Computed values

| compound | case | method | remark | a_iso(¹¹⁵In) [MHz] | principal ¹¹⁵In hyperfine coupling constant of least magnitude [MHz] | ¹¹⁵In HFCC (intermediate-magnitude principal component) [MHz] | principal ¹¹⁵In hyperfine coupling constant of greatest magnitude [MHz] |
|---|---|---|---|---|---|---|---|
| a-InGaZnO4 | In atom (neighbours O at 2.09, 2.11, 2.12, 2.13 and 2.15 Å; nearest metal Ga at 2.93 Å; 2.5 Å from the defect) at an O vacancy (charge +1; the missing O was bonded to 1 In, 1 Ga and 2 Zn; nearest metals Ga at 1.9 Å, Zn at 2.0 Å, In at 2.5 Å, Zn at 2.6 Å and Zn at 3.3 Å) | HSE06 on r2SCAN geometries | not checked against measurements; a learned potential made the glass; it may ionize in a larger cell; this method's Ga and In couplings were 30 to 70% too small in two measured radicals; the isotropic part lacks core polarization; this form is never the stable one in HSE06 | 216 | 209 | 209 | 231 |